compound & space group & system & functional & remark & surface energy [J/m²] \\
\hline
monoclinic La$_{5}$Ga$_{2}$ & C2/c & (001) face, 8.7 Å thick layer & PET-OMAD-S (machine-learned potential) & doubtful: the cells may differ in a second way, such as a distortion that only some of them made, so their differences needn't come from the stated change & 0.7 \\
orthorhombic Rb$_{2}$TeSe$_{2}$ & Cmc2$_{1}$ & (110) face, 19.0 Å thick layer & r2SCAN meta-GGA & - & 0.2 \\
tetragonal InGa$_{2}$Sn & P4/nmm & (100) face, 4.9 Å thick layer & DFT-LDA & doubtful: it includes the strain energy of another functional's geometry & 0.5 \\
Hf3NbCN2 & Imm2 & (010) surface, 11.3 Å film & r2SCAN+SOC & doubtful: it includes the strain energy of another functional's geometry & 1.6 \\
rhombohedral LaPdGaAl & R3m & (11$\bar{2}$0) face, 6.4 Å thick layer & DFT-LDA & doubtful: it includes the strain energy of another functional's geometry & 1.4 \\
trigonal Mg$_{2}$Ir$_{3}$Sb & P$\bar{3}$m1 & (10$\bar{1}$0) face, 7.7 Å thick layer & HSE06 hybrid DFT & doubtful: it includes the strain energy of another functional's geometry & 1.8 \\
orthorhombic MgScNi & Cmcm & (001) face, 9.4 Å thick layer & HSE06 hybrid DFT & doubtful: it includes the strain energy of another functional's geometry & 1.3 \\
orthorhombic KAu$_{3}$Sn$_{3}$ & Pmmn & (010) face, 11.5 Å thick layer & HSE06 hybrid DFT & doubtful: it includes the strain energy of another functional's geometry & 0.5 \\
tetragonal AgCu$_{2}$Al & P4mm & (110) face, 10.9 Å thick layer & DFT-LDA & doubtful: it includes the strain energy of another functional's geometry & 1.4 \\
monoclinic ordered Ga$_{0.6}$Al$_{0.4}$P & C2 & (100) face, 8.6 Å thick layer & GGA-PBEsol & - & 1.3 \\
corundum-type gallium(III) oxide & - & (11$\bar{2}$0) face, 7.5 Å thick layer & r2SCAN meta-GGA & - & 1.7 \\
orthorhombic Ta$_{5}$WMo$_{6}$ & Immm & (001) face, 20.3 Å thick layer & GGA-PBEsol & - & 3.0 \\
CsSrBr3 & R-3 & (11-20) surface, 8.1 Å film & GGA-PBEsol & - & 0.2 \\
orthorhombic TiSn$_{2}$ & Fddd & (010) face, 4.8 Å thick layer & GAM & doubtful: it includes the strain energy of another functional's geometry & 0.9 \\
monoclinic TaNO & C2/m & (001) face, 19.2 Å thick layer & SevenNet-l3i5 (machine-learned potential) & - & 1.1 \\
orthorhombic CdHgSSe & Pmn2$_{1}$ & (100) face, 8.5 Å thick layer & DFT-LDA & doubtful: it includes the strain energy of another functional's geometry & 0.3 \\